formula	symmetry	system	theory	remark	result	measured
MnGa2O4	I-4, #82	-	HISS	-	computed widest DOS gap near the Fermi level E_F 3.701 eV; computed gap between the highest occupied and lowest unoccupied levels 3.701 eV; max. atomic spin moment m_s 4.332 Bohr magnetons	MnGa2O4 (cubic, Fd-3m): ordered moment = 3.6 μB (for Mn, 4.2 K)
In5PAsSb3 (010)	Imm2, #44	8.9 Å thick film	PET-OMAD-S (machine-learned potential)	-	surface formation energy 0.45 J/m^2	-
YPtP	P-6m2, #187	Sc_Y, substitution level 1/12	DFT-r2SCAN	-	energy of substitution 0.68 eV	-
MgAlGaSnAs4	I-4	-	r²SCAN+D3(BJ)	doubtful: it includes the strain energy of another functional's geometry	formation enthalpy -0.45 eV/atom	-
Ga2Se3	I41md, #109	Se_Ga^0, supercell of 40 atoms	DFT-r2SCAN	-	net spin magnetisation per cell 1 Bohr magnetons; max. atomic spin moment m_s 0.337 Bohr magnetons	-
Cr2Mn3Al (101)	P4/mmm, #123	10.6 Å thick film	DFT-PBEsol	doubtful	nearest-neighbor distance averaged over all atoms 2.379 Å; vertical distance between the film's topmost and bottommost nuclei 9.763 Å; minimum interatomic distance 2.311 Å	-
V2Fe2PtNi3	I4mm, #107	-	DFT-HSE06	-	computed E_g 0.00 eV	-
epsilon-FeSi-type NiSi (001)	-	8.9 Å thick film	DFT (LDA)	doubtful: it includes the strain energy of another functional's geometry	surface formation energy 1.24 J/m^2	-